Computed values

Compound, Symmetry, System, Method, Remark, Result
beta-diniobium carbide, -, "uniaxial strain ∥ [112̄0]: -3%, transverse dimensions constant", r2SCAN meta-GGA, -, mean distance to the nearest neighbour 2.151 Å; shortest distance from Nb to its first shell of neighbours 2.145 Å; longest distance from Nb to its first shell of neighbours 2.195 Å
CdF₆Mo, "R3̄, No. 148", using the MgMoF₆ cell parameters, DFT (PBEsol), -, mean distance to the nearest neighbour 1.984 Å; mean distance from the Cd site to its 6 nearest neighbours 2.216 Å
Mo5CrN6, C2/m, on the lattice of Hf5CrN6, r2SCAN meta-GGA, doubtful, mean distance to the nearest neighbour 2.154 Å; mean distance from the Mo site to its 6 nearest neighbours 2.266 Å
chlorogermane, "Cmc2₁, No. 36", "+2% biaxial strain in (001), no Poisson relaxation", HSE06+D3, -, mean distance to the nearest neighbour 1.652 Å; shortest distance from H to its first shell of neighbours 1.516 Å; longest distance from H to its first shell of neighbours 1.516 Å
Chevrel-phase Mo₃S₄, -, [112̄0]–[0001] shear strain: +4.5%, r2SCAN meta-GGA, -, mean distance to the nearest neighbour 2.417 Å; shortest distance from S to its first shell of neighbours 2.401 Å; longest distance from S to its first shell of neighbours 2.462 Å
NbIrAgAl, P42/mmc, on the lattice of NbIrCuAl, r2SCAN meta-GGA, -, mean distance to the nearest neighbour 2.678 Å; mean distance from the Ag site to its 14 nearest neighbours 2.854 Å
Al₂As₃Ga₅Sb₄, "R3m, No. 160", using the Ga₅Al₂P₃Sb₄ cell parameters, r2SCAN meta-GGA, -, mean distance to the nearest neighbour 2.501 Å; mean distance from the As site to its 4 nearest neighbours 2.482 Å
GaIn₃P₃Sb, "Cm, No. 8", "uniaxial strain ∥ [010]: +3%, transverse dimensions constant", r2SCAN meta-GGA, -, mean distance to the nearest neighbour 2.537 Å; shortest distance from P to its first shell of neighbours 2.399 Å; longest distance from P to its first shell of neighbours 2.659 Å
AlIr₂V, "Fm3̄m, No. 225", using the Mn₂VAl cell parameters, DFT (PBEsol), -, mean distance to the nearest neighbour 2.485 Å; mean distance from the Ir site to its 8 nearest neighbours 2.485 Å
AgCu₂Ti, "Pmm2, No. 25", using the CoAgCu₂ cell parameters, r2SCAN meta-GGA, -, mean distance to the nearest neighbour 2.528 Å; mean distance from the Ti site to its 12 nearest neighbours 2.678 Å
Cd₅Sc₄Ti, "P4/mmm, No. 123", "+1% biaxial strain in (110), no Poisson relaxation", DFT (PBEsol), -, mean distance to the nearest neighbour 2.985 Å; shortest distance from Cd to its first shell of neighbours 2.903 Å; longest distance from Cd to its first shell of neighbours 3.550 Å
GeMg₂N₄Zr, "P2/m, No. 10", using the Mg₂ZrSnN₄ cell parameters, r2SCAN meta-GGA, -, mean distance to the nearest neighbour 2.192 Å; mean distance from the Ge site to its 6 nearest neighbours 2.165 Å
S₂Se₄Te₄V₅, "P3m1, No. 156", using the Sn₅S₂Se₄Te₄ cell parameters, rev-vdW-DF2, -, mean distance to the nearest neighbour 2.609 Å; mean distance from the V site to its 6 nearest neighbours 2.643 Å
BiCl₆Cr, "C2, No. 5", "spiral magnetic structure, 120° turn angle", rVV10, -, mean distance to the nearest neighbour 2.427 Å
Ag₂In₃Ni₆Pd, "P3m1, No. 156", using the PdNi₆Cu₂In₃ cell parameters, DFT (PBEsol), -, mean distance to the nearest neighbour 2.468 Å; mean distance from the Ag site to its 14 nearest neighbours 2.800 Å
CdPd, "Pm3̄m, No. 221", using the PdIn cell parameters, r2SCAN meta-GGA, -, mean distance to the nearest neighbour 2.829 Å; mean distance from the Cd site to its 8 nearest neighbours 2.829 Å
Al2BAs3, Imm2, +2.25% shear strain between [001] and [100], DFT (PBEsol), -, mean distance to the nearest neighbour 2.209 Å; shortest distance from As to its first shell of neighbours 2.082 Å; longest distance from As to its first shell of neighbours 2.464 Å
Br₂FeH₄O₂, "C2/m, No. 12", ↑↓↑↓ spin order, DFT (PBEsol), -, mean distance to the nearest neighbour 1.391 Å
Al₃Li₇, "C2/m, No. 12", using the Ag₇Al₃ cell parameters, r2SCAN meta-GGA, -, mean distance to the nearest neighbour 2.768 Å; mean distance from the Li site to its 12 nearest neighbours 2.864 Å
C₄MoNb₂Ta, "Cm, No. 8", [100]–[010] shear strain: +1.8%, r2SCAN meta-GGA, -, mean distance to the nearest neighbour 2.188 Å; shortest distance from Nb to its first shell of neighbours 2.180 Å; longest distance from Nb to its first shell of neighbours 2.308 Å
nickel(II) oxide, "I4/m, No. 87", using the SnO cell parameters, r2SCAN+rVV10, -, mean distance to the nearest neighbour 1.858 Å; mean distance from the Ni site to its 3 nearest neighbours 1.861 Å
Cd₃HgSTe₃, "R3m, No. 160", using the HgZn₃STe₃ cell parameters, HSE06 hybrid DFT, -, mean distance to the nearest neighbour 2.604 Å; mean distance from the Cd site to its first shell of neighbours 2.608 Å
Mg2Pb3GeSn2S8, C2/m, on the lattice of Mg2Pb3GeSn2Se8, HSE06 hybrid DFT, -, mean distance to the nearest neighbour 2.891 Å; mean distance from the S site to its 6 nearest neighbours 2.961 Å
Bi₂PbSe₂Te₂, "P2/m, No. 10", "uniaxial strain ∥ [100]: +3%, transverse dimensions constant", r2SCAN+rVV10, -, mean distance to the nearest neighbour 3.025 Å; shortest distance from Se to its first shell of neighbours 2.886 Å; longest distance from Se to its first shell of neighbours 3.280 Å